We ran ωB97X-D3(BJ) on gaseous CFI2 (name: fluorodiiodomethyl radical) and found that its zero-point energy is 0.191 eV.